DFT results

1. magnesium manganese oxide Mg$_4$MnO$_5$ [C2/m], (31-2) facet, Mg$_4$MnO$_5$ termination above Mg$_4$MnO$_5$: r2SCAN+U outer atoms move out from slab middle (O) 0.01 Å, outer atoms move out from slab middle (Mg) -0.04 Å, outer atoms move out from slab middle (Mn) 0.06 Å
2. bixbyite yttrium oxide, interstitial hafnium diffusion, 2+ charge state: r2SCAN migration barrier (in all three dimensions) 2.10 eV
3. Nb$_{1.5}$Hf$_{1.5}$Si$_2$ [P4/mbm], disordered solid solution: r2SCAN formation energy -0.81 eV/atom
4. YAl2Ge2 [P-3m1], (10-10) surface, ending in Y over AlGe: r2SCAN work function 2.74 eV
5. lanthanum chromium nitride La$_3$CrN$_5$ [I4/mcm], (112) facet, half a layer of La termination above N, from the bulk band edges: r2SCAN ionization energy 1.96 eV
6. B$_6$P (boron subphosphide) [R-3m], (10-11) facet, P termination above B, from the bulk band edges: HSE06 ionization energy 7.09 eV
7. γ-bismuth triborate, carbon incorporated on the oxygen sublattice, site 4e at 0.23 0.58 0.94, in the growth that favours it most: r2SCAN with HSE06 band edges formation energy with Fermi level at valence band top (charge +4) -4.26 eV, formation energy with Fermi level at valence band top (charge +3) -2.02 eV, formation energy with Fermi level at valence band top (charge 0) 5.13 eV, formation energy with Fermi level at valence band top (charge -1) 7.34 eV, formation energy with Fermi level at valence band top (charge -2) 10.21 eV
8. calcium hafnium oxide Ca$_6$HfO$_8$ [Fm-3m], lithium incorporated on the calcium sublattice: r2SCAN with HSE06 band edges (remark: further charges may be stable) unpaired electrons (charge 0) 1, unpaired electrons (charge -1) 0.00
9. Te2O5 [P21], Te vacancy: DD-RSH-CAM (remark: further charges may be stable) transition level above valence band (-1/-2) 3.24 eV, transition level below conduction band (-1/-2) 1.03 eV
10. MgCdTe2 [Pmc21], interstitial H: r2SCAN+rVV10 with HSE06 band edges transition level above valence band (+1/-1) 1.21 eV, transition level below conduction band (+1/-1) 1.20 eV
11. Cu2ZnSnS4 [Pmn21], (010) surface, ending in 2 S over 2 Cu, from the bulk band edges: HSE06 ionization energy 5.69 eV; vs experiment: Cu2ZnSnS4 (I-4): ionisation energy 5.28 eV (single crystal, XPS)
12. rubidium copper vanadium sulfide RbCu$_2$VS$_4$ [Ama2]: r2SCAN with HSE06 band edges (remark: only lower bounds) n type limit below conduction band -0.08 eV
13. MoP2 [Cmc21], neutral Mo vacancy, Mo-rich: r2SCAN unrelaxed formation energy 4.29 eV, change of net moment 0.0 μB
14. C$_8$H$_8$CdN$_6$S$_2$ [P2$_1$/c], neutral hydrogen-site vacancy, site 4e at 0.28 0.02 0.84, H-rich: r2SCAN+rVV10 unrelaxed formation energy 3.02 eV, change of net moment 1 μB
15. PdSn [Pnma], (001) surface, ending in Sn over Pd: r2SCAN outer atoms move out from slab middle (Sn) -0.11 Å
16. monoclinic hafnium oxide, lithium interstitial next to lutetium incorporated on the hafnium sublattice: HSE06 binding energy (positive if they attract) (Lu_Hf(0) + Li_i(+1) → Lu_Hf–Li_i(+1)) 0.07 eV, binding energy (positive if they attract) (Lu_Hf(-1) + Li_i(+1) → Lu_Hf–Li_i(0)) 0.29 eV